Simulation summary

With PBEsol on r2SCAN geometries, we obtain for an Ir$_{\mathrm{C}}$ center in hexagonal C1 Mo1 (P-6m2, no. 187) (remark: not checked against measurements; may not be converged with the cell's size) a solution energy (against bulk Ir and diamond) of 7.01 eV.
Calculations on rutile TiO2 with 1 B for Ti and 1 F for O in 16 formula units (lowest arrangement found, stress-free, space group P1, the ideal rutile cell's axes a ≤ b) with r2SCAN+rVV10 (remark: this method missed its lab check; the rutile cell can't hold a distortion that may lower it; the cell is polar, so this may be a frozen ferroelectric's response; undoped rutile TiO2 comes out much too soft) yield a soft-mode frequency along a of 78 cm-1, a soft-mode frequency along b of 87 cm-1, a soft-mode frequency along c of 83 cm-1, a soft-mode share of the ionic permittivity along a of 0.25, a soft-mode share of the ionic permittivity along b of 0.16 and a soft-mode share of the ionic permittivity along c of 0.25.
With r2SCAN+rVV10, we obtain for the etch step (*O)2SiF2 + HF(g) + NH3(g) → (*O)SiF3 + *OH + NH3(g) (HF breaking the Si-O back bond, with NH3 as the proton's relay; once the site has reacted with 1 HF) on amorphous SiO2 with 4.1 OH per nm² (at a site where one Si atom starts bonded to F at 1.57, F at 1.57, O at 1.61, O at 1.61 Å, 1.45 nm² cell) (remark: one patch of a glass that a learned potential made; one site of one small amorphous model; the surface is metastable, as it has a lower form) a zero-point correction to the activation barrier (from the adsorbed state) of -0.02 eV, a zero-point correction to the transition-state energy (relative to the separated reactants) of 0.18 eV and a zero-point correction to the reaction energy (from the separated reactants to the separated products) of 0.10 eV.
With PBEsol + harmonic transition-state theory on rescaled r2SCAN geometries and vibrations, we obtain for C$_{\mathrm{i}}$ diffusion in cubic Al1 Mo3 (Pm-3n, no. 223) (P_CH$_{4}$ = P_H$_{2}$ = 1 bar, hypothetical dilute solution with compound formation suppressed) (remark: not checked against measurements) a log10 of the permeability in atoms/(m s) (100 °C) of -27.0, a log10 of the permeability in atoms/(m s) (400 °C) of -2.6 and a log10 of the permeability in atoms/(m s) (800 °C) of 9.0.
With LAK on r2SCAN geometries, we obtain for a Ga atom (bonded to 5 O; 3.86 Å from the defect) at an O vacancy (charge 0; the missing O was bonded to 1 In and 2 Ga; nearest metals Ga at 1.4 Å, In at 2.0 Å, Ga at 2.7 Å, Ga at 2.9 Å and Ga at 3.3 Å) in amorphous In-Ga mixed oxide with a molar In-to-Ga ratio of 1:5 (remark: such values missed their lab check; a learned potential made the glass) a quadrupole coupling C_Q of ⁷¹Ga of -7.0 MHz.
Calculations on a Cl atom (in Cl2HSi; bonded to Si) of reacted SiHCl3 (split into Cl2HSi (on Cu) and Cl (on Cu)) on clean Cu(100) surface (adsorption density 0.99 nm⁻²) with r2SCAN ΔSCF on r2SCAN+rVV10 geometries (remark: not checked against measurements; other products may be lower) yield a core-level Cl 2p3/2 binding-energy shift (relative to Cl bonded to Si in gaseous SiHCl3, after adding the adsorbate-free surface's work function) of -2.99 eV, an initial-state part of the Cl 2p3/2 shift (relative to Cl bonded to Si in gaseous SiHCl3, after adding the adsorbate-free surface's work function) of -0.47 eV and a final-state (screening) part of the Cl 2p3/2 shift (relative to Cl bonded to Si in gaseous SiHCl3, after adding the adsorbate-free surface's work function) of -2.52 eV.
Calculations on the aqueous cleavage of the Si-O bond of Si(OH)2F-OSi(OH)3 (a cluster model of SiO2) by H3PO4 (1 further explicit water, etchant at 1 mol/L, associative path) with PBE0-D3(BJ)/SMD//B3LYP-D4 (remark: this method missed its lab check; in ωB97M-V/SMD it lies below a neighboring minimum, so is no barrier from that side) yield a Gibbs energy of the first transition state relative to the separated reactants (Si-O forms, 25 °C) of 15.4 kJ/mol.
Calculations on the reaction Ge-Ge + H2 → Ge-H + H-Ge of one molecule with one Ge-Ge bond in GeSe (amorphous) (averaged over 3 representative bonds) with rev-vdW-DF2 on r2SCAN+rVV10 geometries (remark: barely checked against measurements; a learned potential made the glass; probably about 0.2 eV too low, to judge by coupled cluster on molecules; many such bonds gave no path; a higher saddle may lie on the way; at some sites it includes a lasting rearrangement of the glass) yield a transition-state energy (relative to the free gas and the empty glass) of 1.20 eV.
With ωB97M-V//ωB97X-D3(BJ), we obtain for the gas-phase dissociation AsMe2(OSiMe3)⁺ → AsMe(OSiMe3)⁺ + CH3 (remark: not checked against measurements) a dissociation energy at 0 K of 1.82 eV.
Calculations on an O atom (bonded to 2 O, and to Zr of the surface) of intact adsorbed O3 on bare monoclinic ZrO2(-111) (coverage 0.75 per nm²) with HSE06 ΔSCF on r2SCAN+rVV10 geometries (remark: not checked against measurements; less sure, as electrons probably drifted into a level that the hole pulls down) yield a core-level O 1s binding-energy shift (relative to O bonded to 2 O in gaseous O3) of -7.31 eV.
Calculations on F on O's site next to Hf on Al's site in θ-Al2O3 (C2/m) (in its lowest form at each charge) with hybrid DFT (HSE06) (remark: the supercell may bias an open shell's anisotropy; not checked against measurements) yield a transition level above the valence band top at a hydrostatic volume change of -1.5% (0/-1) of 5.383 eV, a transition level above the valence band top at a hydrostatic volume change of +1.5% (0/-1) of 5.317 eV, a transition level above the valence band top at -2% biaxial strain in the (001) plane (0/-1) of 5.350 eV, a transition level above the valence band top at +2% biaxial strain in the (001) plane (0/-1) of 5.388 eV, a transition level above the valence band top at -1% strain under uniaxial stress along [100] (0/-1) of 5.343 eV and a transition level above the valence band top at +1% strain under uniaxial stress along [100] (0/-1) of 5.361 eV.
With PBEsol on r2SCAN geometries, we obtain for a Ni$_{\mathrm{Al}}$ center in hexagonal Al1 C1 Ta2 (P6$_{3}$/mmc, no. 194) (remark: not checked against measurements) a solution energy (against bulk Ni and bulk Al) of 0.89 eV.
Calculations on the reaction B-N + HBr → B-Br + H-N of one molecule with one B-N bond in a-SiBCN (8 at.% H, Si$_{28}$B$_{24}$N$_{54}$C$_{8}$H$_{10}$ supercell) (single 1.45 Å bond chosen for low E$_{TS}$, 3 N around the attacked B, 1 H and 2 B around the leaving N, whose other bonds make 104° and 118° with this one) with PBE0-D3(BJ) on r2SCAN+rVV10 geometries (remark: the glass is a bond-switching model; this glass's gap and easiest reactions may be those of defects) yield a calculated gap of the cell at Γ (before the molecule comes) of 4.09 eV.
Calculations on a W atom (in C8H19N2OW; bonded to 2 N and O, and to 2 O of the surface) of the adsorbed product of the step O-W(NtBu)2(NMe2)* + H2O → O-W(NtBu)2(OH)* + HNMe2 (earlier: W(NtBu)2(NMe2)2 binds at O-H and loses NMe2 as HNMe2) on amorphous InGaZnO$_{4}$ surface at a coverage of 6.9 OH per nm² (adsorption density 0.86 nm⁻²) with r2SCAN on r2SCAN+rVV10 geometries (remark: one small patch, and a learned potential made the glass; the surface is metastable, as it has a lower form; the product may have lower forms) yield a Bader charge of W (ground state) of 2.67 e, a Bader charge of W (with the core hole, counting its charge) of 2.44 e and an adsorbate's gain of Bader electrons with the core hole (which overstates the charge transfer) of 0.41.
With DFT (r2SCAN), we obtain for O interstitial in amorphous In-Ga-Zn-O (In:Ga:Zn = 2:1:3) (at a site where it rests at charge 0 as a peroxide ion, with O bonded to Zn at 1.98 Å, Zn at 2.06 Å, Zn at 2.07 Å, and O bonded to Zn at 1.92 Å, In at 2.20 Å, Fermi level at the conduction band minimum, against ½O2) (remark: a learned potential made the glass; not checked against measurements, and a related check on crystals missed; one site in one model) a formation energy (charge 0) of 0.50 eV and a formation energy (charge -2) of -0.85 eV.
With ωB97X-D3(BJ), we obtain for gaseous MgPhCl (name: chloro(phenyl)magnesium) a Mg-C distance (center to ligand) of 2.061 Å, a Mg-Cl distance of 2.186 Å and a C-Mg-Cl angle of 180 degrees.